Simulation summary

compound; system; functional; remark; conduction band minimum below the vacuum level [eV]
Bi2CdTe4; 2D slab; WC; -; 4.51
GaSe; 2D slab, +1.2% equibiaxial in-plane strain; AM05; -; 3.96
GaSbSe3; 2D slab; PBEsol; doubtful; 4.57
ordered W0.5Mo0.5Se2; 2D slab; PBE; -; 3.76
Sb2SeTe2; 2D slab; PBE0@PBE; -; 3.82
Bi2S3; 2D slab; PBEsol+D3; -; 5.29
ScSbSe2Te; sheet, +2% biaxial strain in its plane; PBE; doubtful; 4.12
GeSe; sheet, -0.5% biaxial strain in its plane; r2SCAN; doubtful; 3.34
PbSe; 2D slab; HSE06@PBE; -; 3.00
ordered W0.5Mo0.5O3; 2D slab, uniaxial strain ε_xx = +1.5%, x ∥ shortest lattice vector; PBEsol+U; doubtful; 6.86
As2Se3; sheet; PBEsol; -; 4.44
InBiSe3; 2D slab, uniaxial ΔL/L_0 = +1.2% along the in-plane direction orthogonal to a shortest lattice vector; PBE; -; 5.07
GeBi2Te4; 2D slab, lattice fixed to that of MnBi2Te4; PBEsol; -; 4.10
GeSb2S2Te2; 2D slab; HSE06@PBE; doubtful; 5.26
LuLaGeI2; 2D slab, -1.2% equibiaxial in-plane strain; PBE; doubtful; 4.24
ordered GeS0.5Se0.5; 2D slab; LDA; -; 3.57
SnCa2Se6O; 2D slab; PBE+D3; doubtful; 4.40
MoO3; 2D slab, +2.25% equibiaxial in-plane strain; PBE; -; 6.60
ordered Cd0.5Zn0.5F2; 2D slab, uniaxial strain ε_xx = +1.2%, x ∥ shortest lattice vector; PBE+SOC; -; 4.68
Bi3SbTe6; 2D slab, +1.5% equibiaxial in-plane strain; PBEsol; -; 4.63
Si3C5; 2D slab, -1.6% equibiaxial in-plane strain; LDA; doubtful; 4.57
ordered MoS1.5Se0.5; 2D slab; r2SCAN; doubtful; 3.92
Ga3Te2Se; 2D slab; PBE0@PBE; doubtful; 3.21
GeS; 2D slab, lattice fixed to that of GeSe; PBE+SOC; -; 3.53